Computed values

With r²SCAN, we obtain for MoP (space group P-6m2) a shear modulus of 146 GPa and a Young's modulus of 363 GPa.